We ran DFT (r2SCAN) on Cu2CdSiS2TeSe (space group No. 1) (remark: doubtful) and found that its harmonic average of the effective mass of holes over crystal directions is 0.410 m_0.

When HfSe (space group No. 216) is calculated with MS-PBEl, the E_form is -0.28 eV/atom.

When VRuCo2 (space group No. 123) is calculated with HISS, the Debye temperature from elastic wave velocities is 608.4 K.

When Mg2ZnAs2 (space group P3m1) is calculated with AM05, the theoretical VBM–CBM gap is 0.46 eV.